First-principles data

Compound; System; Functional; Result
intermediate IM2 in the Si-Sn bond-breaking reaction of OH⁻(aq) with the SiGeSn model cluster SiH₃-SnH₃; "3 further explicit waters, etchant at 1 mol/L, associative path; at this point: with the bond broken and a new group on the center"; B3LYP-D4/C-PCM; "r(Si–Sn_leaving) 6.885 Å; length of the new Si-O bond 1.653 Å; angle between the newly bound group and the leaving group at the reaction center 9 deg"
INT2 for Si–Sn cleavage by HF in the SiGeSn cluster model SiH₂(OH)-SnH₃ in aqueous solution; "3 further explicit waters, etchant at 1 mol/L, associative path; at this point: adduct"; B3LYP-D4/C-PCM; "r(Si–Sn_leaving) 2.583 Å; length of the new Si-F bond 1.702 Å; angle between the newly bound group and the leaving group at the reaction center 98 deg"
third intermediate in the aqueous cleavage of the Si-Sn bond of SiF3-SnH3 (a cluster model of SiGeSn) by HF; "3 further explicit waters, etchant at 1 mol/L, associative path; at this point: with the bond broken and a new group on the center"; B3LYP-D4/C-PCM; "r(Si–Sn_leaving) 5.269 Å; length of the new Si-O bond 1.838 Å; angle between the newly bound group and the leaving group at the reaction center 34 deg"
the transition state in the aqueous oxidation of the Si-Sn bond of SiH3-SnH3 (a cluster model of SiGeSn) by peracetic acid; "3 further explicit waters, etchant at 1 mol/L, one-step oxidation; at this point: Si-O forms, Sn-O forms, Si-Sn breaks, O-O breaks and 2 H transfers"; B3LYP-D4/C-PCM; "r(Si–Sn_leaving) 2.692 Å; abs(ν_imag) 398 cm-1; Si-O distance (forming bond) 1.858 Å; angle between the incoming and leaving groups at the reaction center 72 deg"
the third intermediate in the aqueous cleavage of the Si-Sn bond of SiF3-SnH3 (a cluster model of SiGeSn) by OH⁻; "3 further explicit waters, etchant at 1 mol/L, associative path; at this point: with the bond broken and a new group on the center"; B3LYP-D4/C-PCM; r(Si–Sn_leaving) 5.473 Å
the second intermediate in the aqueous cleavage of the Si-Sn bond of SiH3-SnH3 (a cluster model of SiGeSn) by HF2⁻; "3 further explicit waters, etchant at 1 mol/L, associative path; at this point: with the bond broken and a new group on the center"; B3LYP-D4/C-PCM; "r(Si–Sn_leaving) 3.604 Å; length of the new Si-F bond 1.728 Å; angle between the newly bound group and the leaving group at the reaction center 169 deg"
transition state of the first step in aqueous-phase Si-Sn cleavage of the SiGeSn model compound SiH₂(OH)-SnH₃ by H2O; "3 further explicit waters, in pure water, direct path with no adduct; at this point: Si-O forms, Si-Sn breaks and H transfer"; B3LYP-D4/C-PCM; "r(Si–Sn_leaving) 3.657 Å; abs(ν_imag) 331 cm-1; Si-O distance (forming bond) 1.712 Å; angle between the incoming and leaving groups at the reaction center 177 deg"
the first intermediate in the aqueous cleavage of the Si-Sn bond of SiH3-SnH3 (a cluster model of SiGeSn) by HF; "3 further explicit waters, etchant at 1 mol/L, associative path; at this point: adduct"; B3LYP-D4/C-PCM; "r(Si–Sn_leaving) 2.811 Å; length of the new Si-F bond 1.821 Å; angle between the newly bound group and the leaving group at the reaction center 180 deg"